Calculated properties

HSE06+D3(BJ)//r2SCAN+rVV10 run on cluster of 6 Rh atoms on Si(111) with each top Si atom bonded to one CH3, most favorable adsorption geometry found, cluster unreacted with the surface (remark: the same calculation in r2SCAN+rVV10 missed its lab check; may include a change of the surface itself; rests on an intact structure that is metastable against reacting with the surface) finished: average energy per atom needed to remove all atoms of the cluster from the surface to vacuum as free atoms = 2.66 eV, ΔE of fission into supported clusters of size 4 and 2 = 3.73 eV